Simulation summary

ωB97X-D3(BJ) gives the gas-phase reaction MoH2Cp2 + cyclo[OSiH2OSiH2OSiH2] → MoH(OSiH2OSiH2OSiH3)Cp2 (second reactant: a molecular model of a siloxane ring of three Si; surface modeled: silica) a Hirshfeld (stockholder) charge of molybdenum in the product of 0.51 e and a Hirshfeld (stockholder) charge on the silicon atom at the site of reaction in the product of 0.38 e.
ωB97X-D3(BJ) gives the gas-phase reaction MoO2Br2 + cyclo[OSiH2OSiH2] → MoO2(OSiH2OSiH2Br)Br (second reactant: a molecular model of a siloxane ring of two Si; surface modeled: silica) a Hirshfeld (stockholder) charge of molybdenum in the product of 0.91 e and a Hirshfeld (stockholder) charge on the silicon atom at the site of reaction in the product of 0.41 e.